low-cristobalite SiO₂ (101) facet terminated by single silanols at 4.9/nm², B atom (in BClH2N; bonded to N and Cl, and to O of the surface) of the adsorbed product of the step O-BCl2* + NH3 → O-BCl(NH2)* + HCl (earlier: BCl3 binds at O-H and loses Cl as HCl), 0.61 nm⁻² coverage by HSE06 ΔSCF on r2SCAN+rVV10 geometries (remark: its lab check passed, but had no case like this; the product may have lower forms) => BE(B 1s) relative to E_vac of the surface prior to adsorption (single-line experimental calibration) 198.42 eV